At the DFT-PBE level, Cd3SeTe2 [P3m1, no. 156] shows a calculated smallest direct gap of 0.482 eV.